First-principles data

## V_O near the a-Al2O3/a-InGaZnO4 interface, 2.5 Å from interface 2 on the amorphous InGaZnO4 side
HSE06 results
remark: one site in one model; one charge is only metastable; the glass itself may hold the carrier; the defect moves or rebonds away from this site; a lower state of another sort isn't counted; a lower structure may be missing; this method missed its lab check
transition level above valence band of amorphous InGaZnO4 (+2/0): 2.90 eV

## a 6-atom Pd cluster on bare RuO2(110), unreacted with the surface
PBEsol results
remark: the same calculation in r2SCAN+rVV10 missed its lab check; the slab's magnetism may be an artefact
energy of the heaped or upright form less the flat-lying form: -0.01 eV

## 4H-CSi, interstitial F atom adjacent to Cl replacing C (F(i)–Cl(C)), 4H polytype, charge +1, spin 1/2, on the hexagonal site of C, about C1 symmetry, nucleus: Si with 4 C at 1.88 to 1.90 Å and 1 Si at 2.63 Å, 2.63 Å from the atom with the most spin
r²SCAN on HSE06 geometries results
remark: rough, as it's sensitive to the k-mesh; the isotropic part lacks core polarization
isotropic ²⁹Si hyperfine coupling a: -31.5 MHz
axial ²⁹Si hyperfine coupling b (A∥ = a + 2b): -1.24 MHz

## cubic AsB (No. 216), Ni diffusing interstitially, path: the lowest for long-range travel, charge 0
r2SCAN results
remark: not checked against measurements
migration barrier: 1.07 eV
migration volume (positive if pressure raises the barrier): 1.1 Å³
slope of the migration barrier with tensile biaxial strain in the (001) plane: -15 meV/%
slope of the migration barrier with tensile strain under uniaxial stress along [110] (minimum over orientations): -16 meV/%
slope of the migration barrier with tensile strain under uniaxial stress along [110] (maximum over orientations): 1 meV/%

## protonolysis reaction SiH3N(CH3)2(g) + CH3C(O)OH(g) → SiH3OC(CH3)(O)(g) + HN(CH3)2(g)
PBE0-D3(BJ)//ωB97X-D3(BJ) results
reaction enthalpy at 298 K: -30.0 kJ/mol

## H at an interstitial site in amorphous In-Ga-Zn oxide (In:Ga:Zn = 3:1:2 at. ratio), average over samples
HSE06 (relaxed in HSE06) + transition-state theory with r²SCAN prefactors results
remark: a learned potential made the glass; the activation energy is too high, to judge by measurements
log10 of the defect's diffusivity in cm²/s (at 100 °C, Fermi level at the conduction band minimum, with trapping at charge -1): -17.5
log10 of the defect's diffusivity in cm²/s (at 200 °C, Fermi level at the conduction band minimum, with trapping at charge -1): -14.1

## AgCl(100), reaction Ag(py)* + Cl* → Ag vacancy + AgCl(py)(g) (py = pyridine) at a top Ag atom (originally bonded to 4 Cl), 1.81 nm² cell
RPBE//r²SCAN+rVV10 results
remark: not checked against measurements; the whole slab distorted, so it may not be the real surface
desorption energy of the etch product: -0.18 eV

## hydroxylated α-Al2O3(0001), with 15.3 bridging OH per nm², band of the O-H stretch of OH bonded to two Al (2 modes per cell) at the reacting site after the step O-H* + O-SiMe2(NMe2)* → (O)2SiMe2* + HNMe2 (earlier: SiMe2(NMe2)2 binds at O-H and loses NMe2 as HNMe2), 1.4 nm² cell
PBEsol results
remark: such values missed their lab check in r2SCAN+rVV10; the product may have lower forms
harmonic wavenumber (intensity-weighted mean): 3757 cm-1

## α-quartz O2Si (No. 154), interstitial B atom (B(i)), spin magnetic moments of 1 and 0 μB in charge states 0 and -1, respectively, metastable in charge state -1
HSE06 results
remark: one charge is never the lowest (negative U); a lower electronic state was found; one vibration describes it poorly; such barriers missed their lab check, and real ones can be far lower
classical capture barrier from the configuration-coordinate curves (electron capture at charge 0): 0.07 eV
Marcus capture barrier (electron capture at charge 0): 0.02 eV
Marcus capture barrier (hole capture at charge -1): 1.35 eV

## wurtzite GaN, B replacing Ga adjacent to As replacing N (B(Ga)–As(N)), charge +4, C1 symmetry, local vibrational mode: the 2nd highest of 5 found about its light atoms
RPBE at r²SCAN's lattice results
remark: further local modes may be missing
harmonic wavenumber: 974 cm-1

## cubic CHf (No. 225), Sn diffusing interstitially
r2SCAN results
remark: not checked against measurements
migration barrier (in all three dimensions): 3.45 eV
solution energy at the highest saddle (against bulk Sn): 13.64 eV
energy of the true interstitial above the lowest form, where it takes a host atom's site: 1.72 eV
migration barrier as a true interstitial, never resting on a host atom's site: 1.73 eV

## a-InGaZnO (In:Ga:Zn = 3:2:1), Ga atom (bonded to 4 O; to 5 O without the defect; 2.40 Å from the defect) at an O vacancy (charge +2; the missing O was bonded to 1 In and 2 Ga; nearest metals In at 2.2 Å, Ga at 2.4 Å, Ga at 3.2 Å, In at 3.7 Å and Ga at 3.8 Å)
r2SCAN results
remark: not checked against measurements; a learned potential made the glass; without the cell's charged background, about 0.2 eV higher per unit of positive charge; with the core hole its sign may differ
initial-state Ga 1s binding-energy shift (relative to its element's mean in the defect-free film): 0.05 eV
initial-state Ga 1s binding-energy shift (relative to the same atom without the defect): 0.06 eV

## elementary step NH3* → NH2* + H* on the Ru(0001) surface precovered by 1.9 Me-amd nm⁻², 1.59 nm² cell, Me-amd: N,N'-dimethylacetamidinate
harmonic transition-state theory on optB88-vdW//rev-vdW-DF2 results
remark: the same calculation in rev-vdW-DF2 missed its lab check on clean surfaces' barriers
log10 of the forward rate constant in s⁻¹ (200 °C): 0.9
log10 of the forward rate constant in s⁻¹ (300 °C): 2.8
log10 of the forward rate constant in s⁻¹ (400 °C): 4.2
log10 of the backward rate constant in s⁻¹ (300 °C, per site at unit coverages): 0.7

## tetragonal NTi2 (No. 136), interstitial Fe atom (Fe(i))
RPBE on r²SCAN geometries results
remark: not checked against measurements
solution energy (against bulk Fe): 3.30 eV

## unterminated amorphous InGaZnO4, one impact of a neutral 25 eV Cl atom, projectile launched perpendicular to the surface, aimed to miss oxygen 2.0 Å deep by 0.86 Å and zinc 2.0 Å deep by 1.02 Å, 0 K substrate, depths taken from the highest host atom, negative above it
r²SCAN molecular dynamics results
remark: one trajectory, not a mean; a learned potential made the glass
kinetic energy of the slab (at 0.8 fs): 0.00 eV
kinetic energy of the slab (at 6.1 fs): 0.00 eV
kinetic energy of the slab (at 11.5 fs): 0.01 eV
kinetic energy of the slab (at 16.8 fs): 0.05 eV
kinetic energy of the slab (at 22.5 fs): 0.81 eV
kinetic energy of the slab (at 25.6 fs): 3.52 eV

## gas-phase abstraction Sc(Me-amd)3 + OH → Sc(CH3NC(CH2)NCH3)(Me-amd)2 + H2O, Me-amd: N,N'-dimethylacetamidinate
PBE0-D3(BJ)//ωB97X-D3(BJ) results
remark: the same calculation in ωB97M-V missed its lab check on activation energies
activation enthalpy at 298 K (from separated reactants, doublet path): -32.6 kJ/mol

## aqueous cleavage of the Si-O bond of Si(OH)2-O in the ring Si(OH)2O(SiH2O)3 (a cluster model of SiO2) by F⁻ with NH4⁺, associative mechanism, 3 additional explicit waters, preformed etchant complex at 1 mol/L
LC-ωPBE-D3(BJ)/SMD//B3LYP-D4 results
remark: this method missed its lab check; the change with temperature is unreliable
log10 of the Eyring rate per bond in s⁻¹ (80 °C, 1 mol/L of preassociated etchant): 1.2

## trigonal Al3Ni2 (No. 164), isolated 0.8 nm thick (11-20) slab, 4-atomic-layer-thick film
RPBE on rescaled r²SCAN geometries results
density of states at the Fermi level: 0.419 states/(eV atom)

## orthorhombic RhSi (No. 62), P at a vacancy trap on the Si sublattice, P coordinated by 6 Rh and 2 Si, vacancy formation energy included, P referenced to P2 gas and removed Si to elemental Si
r2SCAN results
remark: not checked against measurements
solution energy (without zero-point energy): -0.78 eV
solution energy (with zero-point energy): -0.75 eV

## a-InGaZnO (In:Ga:Zn = 1:1:4), O atom (bonded to 1 Ga and 3 Zn; 2.92 Å from the defect) at interstitial H (charge -1; as H on metal; nearest metals Zn at 1.6 Å, Ga at 2.2 Å, Ga at 2.6 Å, Ga at 3.0 Å and Zn at 3.1 Å)
LAK on r²SCAN geometries results
remark: such values missed their lab check; a learned potential made the glass; usually not the lowest form at this charge; includes a lasting rearrangement of the glass
quadrupole coupling C_Q of ¹⁷O: 2.25 MHz

## bare Au(111) surface, ordered monolayer of the carboxylic acid C7HF5O2 (R-COOH → RCOO* + ½ H2, R = pentafluorophenyl), 2-molecule cell, 3.92 molecules/nm²
optB88-vdW on rev-vdW-DF2 geometries results
remark: this kind of calculation missed its lab check; such changes were mostly too negative; noisy by about 0.05 eV; without the herringbone reconstruction
change in work function on coating: 0.92 eV

## outward C diffusion at RuAl(110) (Al/Ru termination), 1.3 C/nm², most stable site at 2.15–4.3 Å depth → most stable site at depth ≤ 2.15 Å
rev-vdW-DF2 + harmonic transition-state theory results
remark: not checked against measurements
log10 of the rate constant in s⁻¹ (200 °C): -1.0
log10 of the rate constant in s⁻¹ (300 °C): 1.5
log10 of the rate constant in s⁻¹ (400 °C): 3.2

## a-InGaZnO (In:Ga:Zn = 1:3:2), O atom (bonded to 3 Ga and 1 Zn; 3.67 Å from the defect) at interstitial H (charge +1; as a hydroxyl; nearest metals Ga at 2.5 Å, Ga at 2.5 Å, Ga at 3.3 Å, Zn at 3.4 Å and Ga at 3.5 Å)
HSE06 on r²SCAN geometries results
remark: such values missed their lab check; a learned potential made the glass
quadrupole coupling C_Q of ¹⁷O: 3.88 MHz

## Si(111) with a monolayer of H in on-top sites (one per top-layer Si), one impact of a neutral 25 eV Ar atom, at normal incidence onto a 0 K slab, aimed 0.1 Å from the highest Si, flight line 0.10 Å from H (height 1.5 Å above the top) and 0.10 Å from Si (at the top)
r2SCAN results
remark: not checked against measurements; one trajectory, not a mean
lasting energy change (of the relaxed slab and whatever left it, at rest, over the untouched slab and the free projectile): 9.24 eV